Computed values

We ran r²SCAN+SOC on Cu2CdSiSe2S2 (No. 5) and found that its r2SCAN+SOC band gap is 1.06 eV.